Simulation summary

We ran HSE06 hybrid DFT on MnFe2Ge3 [Cmmm] and found that its near-Fermi-level density of states (DOS, window half-width ≈ 0.2 eV) is 0.303 states/eV per atom, its spin polarisation in the vicinity of the Fermi level is 0.99 % and its largest single-site spin moment (m$_{max}$) is 3.697 Bohr magnetons.
We ran r2SCAN meta-GGA on an isolated sheet of ordered In$_{0.75}$Ga$_{0.25}$Te (uniaxial ε = -1.5% along the shortest lattice translation) and found that its hole eff. mass (directional harmonic avg.) is 2.879 m₀, its elastic strain energy is 1.442 meV/atom and its 2D uniaxial stress σ (positive in tension) is -0.765 N/m.
We ran DFT (PBEsol) on Al$_{2}$C$_{2}$CrNb$_{3}$ [P3m1] and found that its ΔH$_{f}$ is -0.47 eV atom⁻¹.
When C$_{2}$H$_{6}$N$_{10}$O$_{2}$ [P-1] is calculated with G0W0+BSE, the binding energy of the lowest zero-momentum exciton is 1.734 eV, the energy of the lowest optically active exciton is 4.699 eV and the refractive index at 589 nm including excitonic effects is 1.741.